crystal; space group; system; functional; result
Ti5Se4; I4/m, No. 87; pressure: 7.5 GPa; DFT-PBEsol; density of states within about 0.2 eV of the Fermi level 0.647 states/eV per atom
Cu2GeS3; Imm2, No. 44; (100) biaxial strain, ε = +1.5%; DFT-PBEsol; "density of states within about 0.2 eV of the Fermi level 0.086 states/eV per atom; energy relative to the unstrained cell 3.266 meV/atom; mean in-plane stress, positive in tension 2.021 GPa"